Simulation summary

Formula	Symmetry	System	Functional	Cubic force at classical thermal amplitudes (% of harmonic)	Percentage of the inverse lifetime of heat-carrying phonons due to four-phonon collisions	Percentage of lattice thermal conductivity from wave-like tunnelling
CoGeRuO6	P-31c	at 300 K	r2SCAN+U	15	3	4